Crystal	Space group	System	Theory	Remark	Result
pristine GaAs(110)	-	etch step *Ga + *AsH2 + HCl(g) → *Ga-Cl + AsH3(g) (HCl turning AsH2 into AsH3; once the site has reacted with 2 HCl), 1.35 nm² cell	rev-vdW-DF2//r2SCAN+rVV10	not checked against measurements; a lower path may exist	activation energy Ea with respect to the adsorbed reactant state 0.65 eV; barrier height relative to the separated reactants 0.18 eV; reverse activation energy relative to the adsorbed products 0.38 eV
gas-phase reaction SnCp2 → SnCp + Cp	-	-	a collision-limit estimate on ωB97M(2)//PBE0-D3(BJ)	not checked against measurements	maximum possible log10 k∞ at 200 °C, k∞ in s⁻¹ -11.8; maximum possible log10 k∞ at 300 °C, k∞ in s⁻¹ -6.3; maximum possible log10 k∞ at 400 °C, k∞ in s⁻¹ -2.5
interstitial H in amorphous In-Ga-Sn-Zn oxide (In:Ga:Sn:Zn = 2:1:1:2)	-	mean over samples	HSE06 + transition-state theory with r2SCAN prefactors	a learned potential made the glass; the activation energy is too high, to judge by measurements on In-Ga-Zn oxides	log10 of the defect diffusivity in cm²/s, charge +1, 100 °C -18.6; log10 of the defect diffusivity in cm²/s, charge +1, 200 °C -14.9; log10 of the defect diffusivity in cm²/s, charge +1, 300 °C -12.5; log10 of the defect diffusivity in cm²/s, charge +1, 400 °C -10.8
baddeleyite (ZrO₂)	-	Zn substituting for Zr (Zn(Zr)), charge -1, spin 1/2, about C1 symmetry, nucleus: O with 1 Zn at 2.00 Å and 2 Zr at 2.02 to 2.08 Å, 2.72 Å from the atom with the most spin	PBEsol on HSE06 geometries	this charge is never the stable one	¹⁷O hyperfine coupling (Axx + Ayy + Azz)/3 -9.04 MHz; anisotropic ¹⁷O hyperfine coupling constant b (A∥ = a + 2b) -7.81 MHz; CQ(¹⁷O) -2.04 MHz; local spin population from Voronoi analysis 0.049 electrons
OH-terminated α-cristobalite SiO₂(101) bearing 4.9 single Si–OH groups per square nanometer	-	N atom (in C8H17N2Ni; bonded to 2 C and Ni; accepting an H bond from O; one of 2 alike) of the adsorbed product of the step O-H* + Ni(iPr-amd)2 → O-Ni(iPr-amd)* + HiPr-amd (iPr-amd = N,N'-diisopropylacetamidinato), coverage 0.61 per nm²	HSE06 ΔSCF on r2SCAN+rVV10 geometries	not checked against measurements; the product may have lower forms	N 1s binding energy shift relative to N bonded to 3 H in gas-phase NH₃ -1.89 eV
monoclinic HfO₂	#14	Y-Y pair (Y(Hf)–Y(Hf)), charge -1, spin 1/2, about C1 symmetry, nucleus: Hf with 7 O at 2.05 to 2.21 Å, 2.09 Å from the atom with the most spin	DD-PBE0 on HSE06 geometries	a lower, rearranged state exists	local spin population from Voronoi analysis -0.017 electrons
a-InGaZnO (In:Ga:Zn = 3:1:2)	-	O atom (bonded to 3 In and 1 Ga; 3.95 Å from the defect) at an O vacancy with one H 4.0 Å away (charge -1; as H on metal; the missing O was bonded to 2 In and 2 Zn; the metals nearest to the vacant site are In at 1.3 Å, In at 1.7 Å, In at 2.8 Å, Zn at 3.8 Å and Ga at 3.8 Å)	LAK on r2SCAN geometries	such values missed their lab check; a learned potential made the glass; metals trap two of the electrons, and in HSE06 such forms are almost never as stable as charge +1	C_Q (e²qQ/h) of ¹⁷O -2.01 MHz
HfS₂ monolayer on a polar single-layer CuInP₂Se₆ substrate	-	√3×√3 on 1×1 cells, rotated by 30°, the polar layer strained to fit, the polar layer's dipole towards HfS2, which lies on its side with the Cu	optB86b-vdW	not checked against measurements; rough, as the gap is nearly or fully closed; sensitive to the choice of valence shells	binding energy between the layers 22.54 meV Å⁻²; vdW gap d_vdW (atomic plane to atomic plane) 3.080 Å
alpha-quartz GeO2	P3121	interstitial Ar	DD-RSH-CAM	the carriers may be the host's own; a lower state may be missing; the guest may have taken a host atom's site; this method missed its lab check	maximum stable charge state 2 e
gaseous FeOBr	-	name: bromooxoiron	binary-encounter-Bethe (BEB) theory on G0W0 levels//ωB97X-D3(BJ)	not checked against measurements	100 eV total electron ionisation (EI) cross-section 8.79 Å²; 200 eV total electron ionisation (EI) cross-section 7.38 Å²; 500 eV total electron ionisation (EI) cross-section 4.61 Å²; 1000 eV total electron ionisation (EI) cross-section 2.88 Å²
hydrogenated amorphous silicon carbide (SiC:H) with 42% H (modelled as Si40C44H60)	-	reaction Si-C + H2S → Si-SH + H-C of one molecule with one Si-C bond, at one 1.89 Å bond picked for a low product, with the attacked Si bonded to 4 C, and the leaving C to 1 H and 3 Si at angles of 84°, 113° and 116° to the bond	rev-vdW-DF2 on r2SCAN+rVV10 geometries	not checked against measurements; the glass is a bond-switching model	energy of the pre-reaction complex relative to the gas-phase molecule and the bare glass 0.20 eV
a-InGaO (In:Ga = 1:2)	-	Ga atom (bonded to 4 O; 1.91 Å from the defect) at an O vacancy (charge +2; the missing O was bonded to 2 Ga; nearest metals Ga at 1.9 Å, Ga at 2.7 Å, Ga at 2.8 Å, In at 2.8 Å and Ga at 3.1 Å)	r²SCAN	such values missed their lab check; a learned potential made the glass	⁷¹Ga quadrupolar coupling constant C_Q -14.8 MHz; quadrupolar asymmetry parameter ηQ 0.88
amorphous In-Zn oxide (In:Zn = 5:1)	-	metal with a share of the trapped electrons at an O vacancy (charge 0)	LAK on r2SCAN geometries	such values missed their lab check, which had only other elements; a learned potential made the glass; most sites may ionize in a larger cell; some sites aren't minima in HSE06; some sites include a lasting rearrangement of the glass	unsigned ¹¹⁵In QCC (C_Q), avg. of the 7 sites with In–O CN of 5 229 MHz
a Si dangling bond (backed by two Si and one O) near the interface of Al2O3 on Si(001)	-	0.6 Å into the Si from interface 1, the upper (001) face of Si against Al2O3, total charge 0, reaction: among the atoms of Si-H + HCl, a step that breaks Si-H and O-H and forms Si-Cl, Al-O and H-H	RPBE	one path at one site in one model; a more direct path may be much lower; the products have a lower arrangement; not checked against measurements	reverse activation energy 0.58 eV
CHCHC(a) → CHC(a) + CH(a), Ti₅Si₃(0001), Si/Ti termination	-	-	optB88-vdW//rev-vdW-DF2	the same calculation in rev-vdW-DF2 missed its lab check; the program warned about an electronic state	forward barrier Ea,fwd, referenced to the adsorbed reactant 1.25 eV
gaseous ZnCl(OH)	-	name: chloro(hydroxo)zinc	binary-encounter-Bethe (BEB) theory on Hartree-Fock orbitals with an ωB97M-V threshold	this method missed its lab check	maximum of the total ionization cross section σ_ion(E) for electron collisions 7.43 Å²
isolated Pd adatom on monolayer-H-covered diamond(111), one H bonded to each top C atom	-	-	r2SCAN+rVV10	-	shortest adatom–H bond length at the saddle point of the hop with the lowest activation energy 1.93 Å; perpendicular height at the transition state for the most favourable hop, referenced to the clean surface's highest atom 1.45 Å; QTAIM (Bader) charge at the saddle point of the lowest-barrier hop -0.05 e; adatom spin moment magnitude (Hirshfeld) at the lowest-barrier hopping saddle point 0.00 μB
HF-mediated oxidation of the Si-Si linkage of cluster SiF₃-SiH₃ (silicon model) by peracetic acid in H2O	-	3 further explicit waters, etchant at 1 mol/L, its parts already together, multistep oxidation	PBE0-D3(BJ)/SMD//B3LYP-D4	this method missed its lab check; the change with temperature is unreliable	log10(k_Eyring/s⁻¹) per bond at 80 °C with 1 mol/L pre-associated etchant 5.6
Ge(100)-(2×1) with the dangling bond of each dimer atom saturated by H	-	band of the antisymmetric deformation of CH3 bonded to C (2 modes per cell) at the reacting site after the step Ge-H* + Hf(NEtMe)4 → Ge-NEtMe* + HfH(NEtMe)3, 1.3 nm² cell	r2SCAN+rVV10	the product may have lower forms	ω_harm (intensity-weighted mean) 1487 1/cm; harmonic freq. (deuterated, H → D) 1082 1/cm
amorphous Ga-Zn oxide (Ga:Zn = 2:1)	-	Zn atom (with a share of the trapped electrons; neighbours O at 1.99, 2.10 and 2.35 Å; nearest metal Ga at 2.37 Å; 3.24 Å from the defect) at an O vacancy holding one H (charge -1; as H on metal; the missing O was bonded to 2 Ga and 2 Zn; nearest metals Ga at 1.6 Å, Ga at 2.1 Å, Zn at 2.4 Å, Zn at 3.3 Å and Zn at 3.4 Å)	r2SCAN ΔSCF	not checked against measurements; a learned potential made the glass; metals trap two of the electrons; includes a lasting rearrangement of the glass; without the cell's charged background, about 0.2 eV higher per unit of positive charge	Zn 2p core-level binding energy shift relative to the Zn average in the defect-free film 0.07 eV
gaseous PdO(OH)	-	name: hydroxooxopalladium	binary-encounter-Bethe (BEB) theory on G0W0 levels//ωB97X-D3(BJ)	not checked against measurements	maximum of the total ionization cross section σ_ion(E) for electron collisions 9.39 Å²; electron energy at the ionization cross section maximum 90 eV
a-InGaZnO₄ obtained at a quenching rate of 3 K ps⁻¹	-	O atom (neighbours Ga at 1.93 Å (which has 4 O), Zn at 1.93 Å (4 O), In at 2.10 Å (5 O), Zn at 2.34 Å (5 O); H at 2.04 Å; 1.78 Å from the defect) at an O vacancy with one H 3.7 Å away (charge -1; as H on metal; the missing O was bonded to 1 In, 1 Ga and 2 Zn; the metals nearest to the vacant site are Ga at 1.2 Å, Ga at 1.7 Å, Ga at 2.8 Å, Zn at 3.0 Å and In at 3.3 Å)	HSE06 ΔSCF on r2SCAN geometries	not checked against measurements; a learned potential made the glass; it may ionize in a larger cell; metals trap two of the electrons, and in HSE06 such forms are almost never as stable as charge +1; without the cell's charged background, about 0.2 eV higher per unit of positive charge	O 1s core-level binding energy shift relative to the O average in the defect-free film -0.75 eV
MgZn₇Se₈	#216	Ge substituting for Mg (Ge(Mg)), an ordered alloy	DD-RSH-CAM	-	(2+/1+) CTL above the VBM 1.68 eV; (2+/1+) CTL below the CBM 1.52 eV; (1+/0) CTL above the VBM 1.92 eV; (1+/0) CTL below the CBM 1.28 eV
CoSi₂(001)/Pca2_1-ZrO₂(001)/CoSi₂(001) junction in short circuit with Co termination of both electrodes	-	8 cation planes thick, fluorite-type CoSi2 strained to fit the film, abrupt single-domain model, polarization counted from cubic fluorite	PBEsol on r2SCAN+rVV10 geometries	the same calculation in r2SCAN+rVV10 missed its lab check; includes any change in the interface's bonding	ΔφBn on switching P from pointing toward the electrode to pointing away from it -1.41 eV
La₂Si₂O₇ with an amorphous structure	-	reaction La-O + H2 → La-H + H-O of one molecule with one La-O bond, at one 2.53 Å bond picked as typical, with the attacked La bonded to 8 O, and the leaving O to 4 La at angles of 93°, 103° and 111° to the bond	PBE0-D3(BJ) on r2SCAN+rVV10 geometries	the same calculation in r2SCAN+rVV10 missed its lab check on reaction energies; a learned potential made the glass; other bonds change too; the search is unsure in glasses with a metal; counted from a lower form of the glass	ΔrE relative to the infinitely separated molecule and glass, negative if exoergic 1.70 eV
a-InZnO (In:Zn = 1:5)	-	O atom (bonded to 4 Zn; 3.94 Å from the defect) at an O vacancy (charge +2; the missing O was bonded to 4 Zn; nearest metals Zn at 1.7 Å, Zn at 2.4 Å, Zn at 2.7 Å, Zn at 2.9 Å and In at 3.1 Å)	r²SCAN	such values missed their lab check; a learned potential made the glass; includes a lasting rearrangement of the glass	C_Q (e²qQ/h) of ¹⁷O -3.70 MHz; quadrupolar asymmetry parameter ηQ 0.65
(0001)-oriented beta-Si₃N₄ with surface concentrations of 6.0 NH₂/nm2 and 6.0 NH/nm2	-	reaction N-ZrCl2(NH2)* + NH3 → N-ZrCl(NH2)2* + HCl (co-reactant's ligand exchange; following N-H* + ZrCl4 → N-ZrCl3* + HCl and then N-ZrCl3* + NH3 → N-ZrCl2(NH2)* + HCl; the grafted Zr is bonded to one N and three NH2 of the surface), 1.50 nm² cell	HSE06-D3(BJ)//r2SCAN+rVV10	r2SCAN+rVV10 missed its lab check on barriers	reaction barrier with respect to the adsorbed initial state 0.98 eV; ETS relative to the separated reactants 0.49 eV; reverse activation energy relative to the adsorbed products 0.90 eV; effective barrier with desorption included (largest climb from any state to a later one along the reaction path) 1.88 eV
the gas-phase ligand exchange YCl3 + SiH(CH3)3 → YHCl2 + SiCl(CH3)3	-	-	collision-limit rate theory on ωB97M-V//ωB97X-D3(BJ)	not checked against measurements; no saddle was found, and the real rate may be far lower	decadic logarithm of an upper limit on the reaction rate constant in cm³ per molecule per second at 100 °C in the high-pressure limit -24.6; decadic logarithm of an upper limit on the reaction rate constant in cm³ per molecule per second at 200 °C in the high-pressure limit -21.1; decadic logarithm of an upper limit on the reaction rate constant in cm³ per molecule per second at 300 °C in the high-pressure limit -18.9; decadic logarithm of an upper limit on the reaction rate constant in cm³ per molecule per second at 400 °C in the high-pressure limit -17.3
the reaction CH3CH2I* → CH3CHI* + H* on Ru(0001) precovered with 5.9 Cl per nm²	-	1.02 nm² cell	rev-vdW-DF2	not checked against measurements	reaction energy with each species adsorbed separately 0.30 eV
bimolecular surface step from Al(N(CH₃)₂)3* + NiCl₂* to Al(N(CH₃)₂)3Cl* + NiCl* on NiAl(100) terminated by Al atoms	-	-	rev-vdW-DF2	this method missed its lab check; close to its periodic image, so may depend on the cell's size	ΔE‡ from the separately adsorbed reactants 0.92 eV
TaC	#225	suspended (100)-oriented film, 0.89 nm in thickness,, 4 atomic layers, 300 K, current along [011]	PBEsol + non-self-consistent spin-orbit coupling on rescaled r2SCAN geometries	not checked against measurements	width-normalised Sharvin conductance GSh/W 11.5 G₀/nm; G_ballistic/A 1.00 ×10¹⁵ S/m²; area-normalized ballistic conductance relative to bulk 0.930; ratio of electrical conductivity to that of the bulk for a common constant relaxation time 0.783
Ti2AlN	P63/mmc	Bi on Al's site	r²SCAN	-	Bader charge on Bi -1.35 e; Bi site moment, m(Bi) 0 μB; Ω_rel 6.1 Å^3; nearest Bi–Ti separation 2.85 Å; nearest Bi–Al separation 3.11 Å